Computed values

Calculations on magnesium monosulfide (P63mc, hexagonal) (initial symmetry P63mc) with PET-OMAD-S (machine-learned potential) yield an energy relative to the P3m1 phase of -1.42 meV atom⁻¹.

Calculations on HfTaZr (I4mm, tetragonal) with vdW-DF3-opt2 (remark: doubtful: it includes the strain energy of another functional's geometry) yield an energy relative to the P3m1 phase of 15.81 meV atom⁻¹.

Calculations on SiSn (P63/mmc, hexagonal) with MACE-MPA-0 (machine-learned potential) yield an energy relative to the P3m1 phase of 263.4 meV atom⁻¹.